DFT results

compound, system, functional, zero-point correction to the adsorption energy before reaction [eV], zero-point correction to the reaction energy (from the separated reactants to the product) [eV]
bare Ir(111), "reaction RuCp2 → C10H9Ru* + H* (dissociative adsorption), 1.02 nm² cell", r2SCAN+rVV10, -0.01, -0.18